Calculated properties

ZnScInTe₃ (P2₁/m)
functional: r²SCAN with spin–orbit coupling
spin splitting of the valence band: 0.00 meV
valence-band spin-splitting coefficient α: 0.00 eV Å
spin-splitting energy ΔE (CB): 0.00 meV
spin-splitting coefficient α_CB: 0.00 eV Å

NaLiGa2Si4O12 (C2)
functional: r²SCAN with spin–orbit coupling
spin splitting of the valence band: 2 meV
spin-splitting energy ΔE (CB): 0.00 meV